DFT results

| Compound | Symmetry | Theory | Result |
|---|---|---|---|
| CsAgBr2 | Cmcm | r2SCAN+rVV10 | electron DOS effective mass 0.33 m0; effective conduction band density of states (300 K) 4.8e+18 cm^-3; energy separation to the next conduction band 0.91 eV; hole effective mass m_h* 1.1 m0; m_dh* 4.9 m0; effective density of states at the valence band edge at room temperature 2.7e+20 cm^-3 |
| AcAl₂CrO₆ | C2/c, #15 | r2SCAN+U | electron DOS effective mass 2.9 m0; effective conduction band density of states (300 K) 1.3e+20 cm^-3; separation between the lowest conduction band and the next one of the same spin 0.00 eV; absolute energy difference between the majority- and minority-spin conduction band edges 0.94 eV; hole effective mass m_h* 8.0 m0; m_dh* 8.7 m0 |
| C20H28N4NiO14 | P-1 | r2SCAN+rVV10 | electron DOS effective mass 7.2 m0; effective conduction band density of states (300 K) 4.8e+20 cm^-3; separation between the lowest conduction band and the next one of the same spin 0.37 eV; absolute energy difference between the majority- and minority-spin conduction band edges 0.03 eV; hole effective mass m_h* 4.0 m0; m_dh* 7.7 m0 |
| ZnCoAs2O7 | P21/c | r2SCAN+U | electron DOS effective mass 0.36 m0; effective conduction band density of states (300 K) 5.5e+18 cm^-3; separation between the lowest conduction band and the next one of the same spin 1.05 eV; hole effective mass m_h* 16 m0; m_dh* 14 m0; effective density of states at the valence band edge at room temperature 1.2e+21 cm^-3 |